DFT results

Calculations on BaLaCu2O5 [P4/mmm] with HSE06 yield a calculated min. direct gap of 1.57 eV.

Calculations on monoclinic F₂H₄N₂Zr [C2/m] with r2SCAN+rVV10 shifted to the HSE06 gap yield a direct absorption edge (α = 1 μm⁻¹) of 4.35 eV, a calculated offset of the absorption onset above the band gap of 0.13 eV, a direct absorption edge (α = 10 μm⁻¹) of 4.35 eV, an α at 589 nm (direct transitions only) of 0.00 per μm and an ideal solar cell efficiency for a 0.5 μm thick absorber with direct absorption only of 0.0 %.